When CsKMgPb (space group Ama2) is calculated with DFT-r2SCAN, the shear sound speed (polycrystalline) is 1.194 km s⁻¹ and the ΘD (elastic) is 111.8 K.
When orthorhombic CuGa₂Te₄ (space group Aem2, #39) is calculated with MACE-MPA-0 (machine-learned potential), the shear sound speed (polycrystalline) is 1.572 km s⁻¹ and the ΘD (elastic) is 167.2 K.
We ran DFT-PBEsol on monoclinic MgSbTe₂Br (space group C2/m, #12) and found that its shear sound speed (polycrystalline) is 1.711 km s⁻¹ and its ΘD (elastic) is 180.9 K.
When hexagonal UPtGa (space group P6̄2m, #189) is calculated with DFT-PBEsol, the shear sound speed (polycrystalline) is 1.875 km s⁻¹ and the ΘD (elastic) is 236.2 K.
When trigonal YZrSbO₆ (space group P3̄1m, #162) is calculated with MACE-MPA-0 (machine-learned potential), the shear sound speed (polycrystalline) is 3.226 km s⁻¹ and the ΘD (elastic) is 444.2 K.
When AuNiF6 (space group P-3) is calculated with PET-OMat-S (machine-learned potential), the shear sound speed (polycrystalline) is 1.630 km s⁻¹ and the ΘD (elastic) is 222.7 K.
We ran PET-OMat-S (machine-learned potential) on orthorhombic MgMnRu₄Ga₂ (space group Immm, #71) and found that its shear sound speed (polycrystalline) is 3.016 km s⁻¹ and its ΘD (elastic) is 416.1 K.
We ran PBEsol+D3 on tetragonal Na₂HI (space group P4/mmm, #123) and found that its shear sound speed (polycrystalline) is 2.087 km s⁻¹ and its ΘD (elastic) is 232.8 K.